β-Si3N4(0001) with 6.0 NH2 and 6.0 NH per nm², band of the rock of CH3 bonded to N (the 3rd highest in wavenumber of 4 such; 4 modes per cell) at the reacting site after the step N-H* + HfCp(NMe2)3 → N-Hf(C5H5)(NMe2)2* + HNMe2, 1.5 nm² cell
functional: PBEsol
remark: such values missed their lab check in r2SCAN+rVV10; the product may have lower forms
harmonic vibrational frequency (intensity-weighted average): 1034 cm-1

gaseous Ga(NEtMe)2, name: bis(ethylmethylamido)gallium
functional: binary-encounter-Bethe (BEB) theory on Hartree-Fock orbitals with an ωB97M-V threshold
remark: not checked against measurements
σ_ion (total, electron impact, 8 eV): 0.127 Å²
σ_ion (total, electron impact, 10 eV): 0.627 Å²
σ_ion (total, electron impact, 12 eV): 1.45 Å²
σ_ion (total, electron impact, 15 eV): 3.34 Å²
σ_ion (total, electron impact, 20 eV): 8.25 Å²
σ_ion (total, electron impact, 30 eV): 15.7 Å²

t-phase Hf0.5Zr0.5O2 (space group P42/nmc), in-plane lattice fixed to the polar phase's (101) plane at 0% biaxial strain, most stable orientation of this phase, one Hf16Zr16O64 special quasirandom structure
functional: LDA
remark: not checked against measurements
shortest edge length of the pseudo-cubic unit cell: 4.997 Å
intermediate pseudocubic lattice constant: 5.027 Å
maximum pseudocubic lattice parameter: 5.119 Å

gas-phase reaction SbH2(NCO) → SbH2 + NCO
functional: ωB97M-V//PBE0-D3(BJ)
remark: not checked against measurements
DH_298 (bond dissociation enthalpy): 307.2 kJ mol⁻¹
free energy change ΔG for the reaction at 298 K, 1 bar: 263 kJ mol⁻¹
free energy change ΔG for the reaction at 500 K, 1 bar: 232 kJ mol⁻¹
free energy change ΔG for the reaction at 700 K, 1 bar: 201 kJ mol⁻¹